intermetallic Ba2Ag2Ga3 [#12] | r²SCAN | average Bader volume of Ba: 28.0 Å³ | average Bader volume of Ag: 26.2 Å³ | average Bader volume of Ga: 24.1 Å³
lithium mercury protactinium chloride (LiHgPaCl6) [#163] | r2SCAN+rVV10 | average Bader volume of Li: 3.6 Å³ | average Bader volume of Hg: 44.8 Å³ | average Bader volume of Pa: 17.6 Å³ | average Bader volume of Cl: 32.3 Å³
LiBaGaN2 [C2/m] | r²SCAN | average Bader volume of Li: 2.8 Å³ | average Bader volume of Ba: 24.6 Å³ | average Bader volume of Ga: 10.7 Å³ | average Bader volume of N: 16.7 Å³
intermetallic LuNi2Be3 [#191] | r²SCAN | average Bader volume of Lu: 14.1 Å³ | average Bader volume of Ni: 22.3 Å³ | average Bader volume of Be: 3.8 Å³
strontium copper bismuth arsenide (SrCuBiAs) [#129] | r2SCAN+rVV10 | average Bader volume of Sr: 19.7 Å³ | average Bader volume of Cu: 14.3 Å³ | average Bader volume of Bi: 36.6 Å³ | average Bader volume of As: 28.9 Å³
intermetallic GdPdAl [#62] | r²SCAN | average Bader volume of Gd: 18.2 Å³ | average Bader volume of Pd: 29.1 Å³ | average Bader volume of Al: 13.1 Å³
potassium sodium magnesium bromide (K2NaMgBr5) [#36] | r2SCAN+rVV10 | average Bader volume of K: 21.5 Å³ | average Bader volume of Na: 9.7 Å³ | average Bader volume of Mg: 6.3 Å³ | average Bader volume of Br: 41.6 Å³
potassium sodium chromium fluoride (K2NaCrF6) [#225] | r2SCAN+U | average Bader volume of K: 18.7 Å³ | average Bader volume of Na: 7.3 Å³ | average Bader volume of Cr: 7.3 Å³ | average Bader volume of F: 14.6 Å³
LaRhCuGa2 [P4/nmm] | r²SCAN | average Bader volume of La: 21.6 Å³ | average Bader volume of Rh: 19.9 Å³ | average Bader volume of Cu: 17.4 Å³ | average Bader volume of Ga: 16.7 Å³
intermetallic Sr2CaRh2 [#71] | r²SCAN | average Bader volume of Sr: 21.5 Å³ | average Bader volume of Ca: 16.4 Å³ | average Bader volume of Rh: 37.0 Å³
calcium platinum zinc silicide (CaPtZnSi2) [#119] | r²SCAN | average Bader volume of Ca: 13.0 Å³ | average Bader volume of Pt: 24.3 Å³ | average Bader volume of Zn: 13.8 Å³ | average Bader volume of Si: 17.5 Å³
beta-Ba3Ge4 | r²SCAN | average Bader volume of Ba: 30.7 Å³ | average Bader volume of Ge: 33.6 Å³
Cs2Mg2Te2Se [#12] | r2SCAN+rVV10 | average Bader volume of Cs: 40.3 Å³ | average Bader volume of Mg: 7.2 Å³ | average Bader volume of Te: 59.3 Å³ | average Bader volume of Se: 45.1 Å³
La2Ir3AgSn4 [P-4m2] | r²SCAN | average Bader volume of La: 22.8 Å³ | average Bader volume of Ir: 26.3 Å³ | average Bader volume of Ag: 20.4 Å³ | average Bader volume of Sn: 20.2 Å³
intermetallic Ca3Mg4In4 [#71] | r²SCAN | average Bader volume of Ca: 16.7 Å³ | average Bader volume of Mg: 9.8 Å³ | average Bader volume of In: 52.0 Å³
PbFCl-type lanthanum fluoride sulfide | r²SCAN | average Bader volume of La: 18.8 Å³ | average Bader volume of S: 26.4 Å³ | average Bader volume of F: 12.2 Å³
Cu6Zn3Si [P21/m] | r²SCAN | average Bader volume of Cu: 12.1 Å³ | average Bader volume of Zn: 12.0 Å³ | average Bader volume of Si: 13.5 Å³
intermetallic Hf2Co2PdAl5 [#127] | r²SCAN | average Bader volume of Hf: 14.6 Å³ | average Bader volume of Co: 23.1 Å³ | average Bader volume of Pd: 22.7 Å³ | average Bader volume of Al: 10.6 Å³
rubidium magnesium bromide (Rb2Mg3Br8) [#12] | r2SCAN+rVV10 | average Bader volume of Rb: 28.4 Å³ | average Bader volume of Mg: 6.0 Å³ | average Bader volume of Br: 39.9 Å³
potassium sodium tin chloride (K2NaSnCl5) [#36] | r2SCAN+rVV10 | average Bader volume of K: 21.9 Å³ | average Bader volume of Na: 9.6 Å³ | average Bader volume of Sn: 25.5 Å³ | average Bader volume of Cl: 35.1 Å³
manganese(II) iodate (Mn(IO3)2) [#4] | r²SCAN | average Bader volume of Mn: 9.8 Å³ | average Bader volume of I: 17.1 Å³ | average Bader volume of O: 15.8 Å³
intermetallic Sr2Pd3CuAl4 [#115] | r²SCAN | average Bader volume of Sr: 18.4 Å³ | average Bader volume of Pd: 31.4 Å³ | average Bader volume of Cu: 21.8 Å³ | average Bader volume of Al: 11.5 Å³
Zr5Si3Bi [P63/mcm] | r²SCAN | average Bader volume of Zr: 16.0 Å³ | average Bader volume of Si: 24.8 Å³ | average Bader volume of Bi: 24.9 Å³
C10H12CdN10O12 [P-1] | r2SCAN+rVV10 | average Bader volume of Cd: 14.6 Å³ | average Bader volume of C: 7.0 Å³ | average Bader volume of O: 16.0 Å³ | average Bader volume of N: 11.5 Å³ | average Bader volume of H: 2.5 Å³
scandium platinum aluminum sulfide (Sc2PtAlS) [#129] | r²SCAN | average Bader volume of Sc: 11.0 Å³ | average Bader volume of Pt: 33.8 Å³ | average Bader volume of Al: 7.9 Å³ | average Bader volume of S: 25.9 Å³
tantalum ruthenium germanide (Ta3Ru4Ge) [#47] | r²SCAN | average Bader volume of Ta: 13.1 Å³ | average Bader volume of Ru: 17.1 Å³ | average Bader volume of Ge: 14.0 Å³
Y4C2BiSb [#187] | r²SCAN | average Bader volume of Y: 15.6 Å³ | average Bader volume of C: 21.1 Å³ | average Bader volume of Bi: 38.6 Å³ | average Bader volume of Sb: 36.5 Å³
intermetallic Zr3Co8Cu [#160] | r²SCAN | average Bader volume of Zr: 13.4 Å³ | average Bader volume of Co: 13.3 Å³ | average Bader volume of Cu: 13.7 Å³
sodium cerium scandium selenide (Na2CeSc2Se6) [#12] | r2SCAN+rVV10 | average Bader volume of Na: 9.5 Å³ | average Bader volume of Ce: 19.0 Å³ | average Bader volume of Sc: 10.8 Å³ | average Bader volume of Se: 36.8 Å³
CuMg2WO6 [P21/c] | r2SCAN+U | average Bader volume of Cu: 10.1 Å³ | average Bader volume of Mg: 4.8 Å³ | average Bader volume of W: 8.4 Å³ | average Bader volume of O: 12.9 Å³
titanium gallium antimonide (Ti5GaSb3) [#193] | r²SCAN | average Bader volume of Ti: 11.8 Å³ | average Bader volume of Ga: 18.8 Å³ | average Bader volume of Sb: 27.5 Å³
barium bismuth oxide (Ba3Bi2O7) [#139] | r²SCAN | average Bader volume of Ba: 25.1 Å³ | average Bader volume of Bi: 14.1 Å³ | average Bader volume of O: 15.5 Å³